Simulation summary

orthorhombic YRuIn<sub>2</sub> (Cmcm) by r²SCAN -> E<sub>form</sub> -0.43 eV atom⁻¹
monoclinic Sc<sub>11</sub>W<sub>12</sub>MoO<sub>48</sub> (P2/m) by r²SCAN+U -> E<sub>form</sub> -2.85 eV atom⁻¹